First-principles data

siloxane-terminated α-quartz SiO2(0001), bare, etch step (*O)2SiF2 + HF(g) + HF(g) → (*O)SiF3 + *OH + HF(g) (HF breaking the Si-O back bond, with a second HF as the proton's relay; once the site has reacted with 2 HF), in-plane cell area of 1.44 nm² | HSE06-D3(BJ)//r2SCAN+rVV10 with a CCSD(T) cluster correction (remark: r2SCAN+rVV10 missed its lab check on barriers) | activation barrier (from the adsorbed state): 1.10 eV | transition-state energy (relative to the separated reactants): 0.43 eV | reverse barrier (from the adsorbed products): 0.98 eV
Ge(111) terminated with one H per outermost Ge atom, etch step (*Ge)3Ge(OCH3) + HF(g) → (*Ge)2GeF(OCH3) + *GeH (HF breaking the Ge-Ge back bond), cell area 1.25 nm² | r2SCAN+rVV10 (remark: this method missed its lab check on barriers) | activation barrier (from the adsorbed state): 2.12 eV | transition-state energy (relative to the separated reactants): 1.55 eV | reverse barrier: 1.28 eV
(100) silicon with a 2×1 dimer reconstruction and every dimer atom singly H-terminated, etch step (*Si)2(*SiH)Si• + CH3Cl(g) → (*Si)2(*SiH)SiCl + CH3(g) (the dangling bond taking Cl from CH3Cl), in-plane cell area of 1.18 nm² | HSE06-D3(BJ)//r2SCAN+rVV10 (remark: this method missed its lab check on barriers; semilocal DFT tends to lower or remove radicals' barriers) | activation barrier (from the adsorbed state): 0.47 eV | transition-state energy (relative to the separated reactants): 0.19 eV | reverse barrier (from the adsorbed products): 0.73 eV | overall barrier (largest rise from any state to a later one, desorption included): 0.47 eV
clean β-Si3N4(10-10) surface, etch step COF2(g) → COF (on 1 N) + F (on 1 Si) (COF2 breaking its C-F bond), in-plane cell area of 1.32 nm² | rev-vdW-DF2//r2SCAN+rVV10 (remark: not checked against measurements; a higher saddle may lie on the way; a lower path may exist) | activation barrier (from the adsorbed state): 0.64 eV | transition-state energy (relative to the separated reactants): -0.21 eV | reverse barrier: 1.72 eV